| formula | symmetry | theory | remark | E_form [eV/atom] |
|---|---|---|---|---|
| Cu₂AgAl | Fm3̄m, #225 | MACE-MPA-0 (machine-learned potential) | - | -0.06 |
| Nb3Si5C4Ge4 | Pm | TPSS | doubtful: it includes the strain energy of another functional's geometry | 0.06 |
| MoNbS₄ | Cmmm, #65 | PET-OMAD-S (machine-learned potential) | - | -0.77 |
| Eu₂Ni₂In | P4/mbm, #127 | PBE+U | - | -0.18 |